Computed values

| crystal | space group | case | theory | result |
|---|---|---|---|---|
| AlB2P2As | I-4m2 | +2% biaxial strain in the (001) plane | r²SCAN | volume 15.5 Å³/atom |
| Ag2HgTe4Zr | I-42m, tetragonal | - | GGA-PBEsol | Voigt–Reuss–Hill shear modulus 6.53 GPa; isotropic Young's modulus in the Voigt–Reuss–Hill (VRH) scheme 18.72 GPa; elastic constant C11 52.93 GPa; elastic constant C12 45.42 GPa; elastic constant C13 41.86 GPa |